Simulation summary

With r²SCAN, we obtain for Tl2MoSe4 (#14) a mean atomic volume of 32 Å³/atom.